Computed values

one H2 molecule on free-standing graphene with a divacancy by rev-vdW-DF2 on r²SCAN+rVV10 geometries (remark: r2SCAN+rVV10 missed its lab check on the few such cases measured; the molecule can also react with the sheet; partly strain, at r2SCAN+rVV10's lattice constant) => relative energy of the membrane-crossing TS (free gas + sheet = 0) 4.33 eV, translocation barrier measured from the physisorption minimum 4.39 eV
one Cl2 molecule on free-standing monolayer h-BN with a ten-atom hole (two fused rings) whose 8 rim atoms each carry one H, the relaxed defect's two sides differ, and one is called the upper by RPBE-D3(0) on r²SCAN+rVV10 geometries (remark: r2SCAN+rVV10 missed its lab check on the few such cases measured; the molecule can also react with the sheet; partly strain, at r2SCAN+rVV10's lattice constant; only a gas that has settled in a well meets a barrier) => relative energy of the membrane-crossing TS (free gas + sheet = 0) -0.071 eV
single Ar atom on free-standing nanoporous graphene (one hexagon of six C atoms removed, 6 pore-edge atoms substituted by N) by HSE06-D3(BJ) on r²SCAN+rVV10 geometries (remark: r2SCAN+rVV10 missed its lab check on the few such cases measured; partly strain, at r2SCAN+rVV10's lattice constant) => relative energy of the membrane-crossing TS (free gas + sheet = 0) 0.67 eV, translocation barrier measured from the physisorption minimum 0.81 eV